HSE06@PBE predicts that ZrAl2PbO6 (R32) has a computed direct band gap of 4.236 eV.